Computed values

r2SCAN+rVV10 gives tetragonal ordered BaRhSn$_{0.5}$Si$_{0.5}$ (space group P4mm) a ratio of absorption cross-section to particle volume for a small sphere suspended in water at wavelengths of 400 to 700 nm of 20 μm²/μm³ and a ratio of absorption cross-section to particle volume for a small sphere suspended in water at wavelengths of 700 to 1350 nm of 7.8 μm²/μm³.

r2SCAN predicts that rhombohedral Ca$_4$HfTa$_3$N$_8$ (space group R$\bar{3}$m) has a ratio of absorption cross-section to particle volume for a small sphere suspended in water at wavelengths of 400 to 700 nm of 11 μm²/μm³ and a ratio of absorption cross-section to particle volume for a small sphere suspended in water at wavelengths of 700 to 1350 nm of 26 μm²/μm³.